Computed values

amorphous SiO2 with 4.1 OH/nm², band of the Si-O stretch of OH bonded to Mo and Si (mixed with the Si-O stretch of OH bonded to Si; one mode per cell) at the reacting site before the step O-H* + O-MoOCl3* → (O)2MoOCl2* + HCl (earlier: MoOCl4 binds at O-H and loses Cl as HCl), simulation cell of 1.5 nm² by r2SCAN+rVV10 (remark: not checked against measurements; one small patch, and a learned potential made the glass) → infrared intensity (per cell, field normal to the surface) 40 km/mol
otherwise H-covered Si(110), band of the bend of GeH bonded to two Ge and two Si (2 modes per cell) at the reacting site after the step GeH3* → GeH* + H2(g) (at two bonded surface atoms (Ge-GeH3 and Ge-H)), 1.3 nm² cell by r2SCAN+rVV10 (remark: not checked against measurements; the product may have lower forms) → infrared intensity (per cell, field normal to the surface) 0.2 km/mol
β-Si3N4(0001) (NH2: 6.0 nm⁻², NH: 6.0 nm⁻²), band of the antisymmetric N-H stretch of NH2 bonded to Hf (3 modes per cell) at the reacting site before the step N-H* + N-Hf(NH2)3* → (N)2Hf(NH2)2* + NH3 (earlier: HfCl4 binds at N-H and loses Cl as HCl, then NH3 replaces the grafted group's Cl with NH2, releasing HCl (three times)), simulation cell of 1.5 nm² by PBEsol (remark: not checked against measurements; rough, from few k-points) → infrared intensity (per cell, summed over both in-plane directions) 2.6 km/mol